crystal & symmetry & case & theory & result \\
\hline
CrSb$_{3}$S$_{8}$ & R-3m, rhombohedral & two-dimensional structure, 1-layer & rev-vdW-DF2 & mean density of states in a window of roughly ±0.2 eV centred on E$_{F}$ 0.364 states/eV per atom; DOS spin polarization near E$_{F}$ 2.73 %; maximum local spin moment 2.165 μ_B \\
PdAl$_{6}$Ge$_{2}$ & P31m, trigonal & neutral Ge monovacancy, 27-atom supercell & rVV10 & mean density of states in a window of roughly ±0.4 eV centred on E$_{F}$ 0.297 states/eV per atom \\